Calculated properties

Calculations on anatase TiO2 [I41/amd] with r2SCAN yield a length of lattice vector a of 3.786 Å, a unit cell dimension c of 9.591 Å, a mass density of 3.858 g/cc and a mean distance to the closest neighbouring atom of 1.937 Å. In the lab, it shows a = 3.789, c = 9.537 Å (anatase) and a density of 3.79 g/cm³ (anatase, single crystal).